First-principles data

Compound, Symmetry, Case, Method, Result, observed
Zn5InTe, P4/mmm, -, GGA-PBEsol, atomic volume 19.0 Å^3/atom, -
orthorhombic ZnSiP2 (zinc silicon phosphide), Pna21, -, HISS, calculated E_gap 2.53 eV, "ZnSiP2 (chalcopyrite, I-42d): band gap = 2.05 eV (single crystal, 298 K, approximate value)"
Hg4SSe2Te, Pmm2, -, PET-OMAD-S (machine-learned potential), atomic volume 29.2 Å^3/atom, -
monoclinic TlCdFI2, P21/m, using the TlCdFBr2 cell parameters, HSE, calculated E_gap 2.80 eV, -
trigonal ordered Mg0.25Hg0.375Zn0.375S, P3m1, -, DFT-LDA, electron effective mass 0.09 m₀, -
monoclinic PtAl7, P2/m, -, EAM (force field), softest optical mode frequency at q = 0 (negative if unstable) 73.13 1/cm, -
tetragonal Pd4CuGaP, P4/mmm, -, GGA-PBEsol, bulk resistivity at room temperature 11.7 uOhm cm, -
monoclinic ordered Cd0.75Hg0.25SnS, Cm, -, r²SCAN-L, DOS near EF (about ±0.4 eV) 0.210 states/eV per atom, -